Calculated properties

crystal; space group; system; functional; remark; top zone-centre optical mode [cm^-1]
NaAg4Cl5 (sodium silver chloride); I4/mmm, No. 139; uniaxial strain ∥ [001]: +0.75%; r²SCAN; without LO-TO splitting; 195